Crystal; Symmetry; Theory; Result
HfNiIrSn; F-43m, #216; r²SCAN; "Hf 5d projected DOS at the Fermi level (states/eV per Hf atom) 0.55; Ni 3d projected DOS at the Fermi level (states/eV per Ni atom) 0.96; Ir 5d projected DOS at the Fermi level (states/eV per Ir atom) 0.46; Sn 5s projected DOS at the Fermi level (states/eV per Sn atom) 0.038; Sn 5p projected DOS at the Fermi level (states/eV per Sn atom) 0.33"
Sr3Au4Al4; Immm, #71; r²SCAN; "Sr 4d projected DOS at the Fermi level (states/eV per Sr atom) 0.48; Au 5d projected DOS at the Fermi level (states/eV per Au atom) 0.059; Al 3p projected DOS at the Fermi level (states/eV per Al atom) 0.36"
VCoNiGa; I-4m2, #119; r²SCAN; "V 3d projected DOS at the Fermi level (states/eV per V atom) 2.24; Co 3d projected DOS at the Fermi level (states/eV per Co atom) 0.31; Ni 3d projected DOS at the Fermi level (states/eV per Ni atom) 0.32; Ga 4s projected DOS at the Fermi level (states/eV per Ga atom) 0.011; Ga 4p projected DOS at the Fermi level (states/eV per Ga atom) 0.089"
CoIrO4; Cmmm, #65; r2SCAN+U; "Co 3d projected DOS at the Fermi level (states/eV per Co atom) 0.22; Ir 5d projected DOS at the Fermi level (states/eV per Ir atom) 0.51; O 2p projected DOS at the Fermi level (states/eV per O atom) 0.19"
Ca2Rh4InSb3; P-4m2, #115; r²SCAN; "Ca 3d projected DOS at the Fermi level (states/eV per Ca atom) 0.39; Rh 4d projected DOS at the Fermi level (states/eV per Rh atom) 0.58; In 5s projected DOS at the Fermi level (states/eV per In atom) 0.053; In 5p projected DOS at the Fermi level (states/eV per In atom) 0.47; Sb 5s projected DOS at the Fermi level (states/eV per Sb atom) 0.030; Sb 5p projected DOS at the Fermi level (states/eV per Sb atom) 0.43"
Ag4Bi3InS8; R-3m; r²SCAN; "Ag 4d projected DOS at the Fermi level (states/eV per Ag atom) 0.028; Bi 6s projected DOS at the Fermi level (states/eV per Bi atom) 0.017; Bi 6p projected DOS at the Fermi level (states/eV per Bi atom) 0.002; In 5s projected DOS at the Fermi level (states/eV per In atom) 0.027; In 5p projected DOS at the Fermi level (states/eV per In atom) 0.003; S 3p projected DOS at the Fermi level (states/eV per S atom) 0.051"
SrLa4Se5; C2/m, #12; r2SCAN+rVV10; "Sr 4d projected DOS at the Fermi level (states/eV per Sr atom) 0.30; La 5d projected DOS at the Fermi level (states/eV per La atom) 0.84; La 4f projected DOS at the Fermi level (states/eV per La atom) 0.20; Se 4p projected DOS at the Fermi level (states/eV per Se atom) 0.056"
Cr2Pt5Al; Pbam; r²SCAN; "Cr 3d projected DOS at the Fermi level (states/eV per Cr atom) 1.10; Pt 5d projected DOS at the Fermi level (states/eV per Pt atom) 0.45; Al 3p projected DOS at the Fermi level (states/eV per Al atom) 0.11"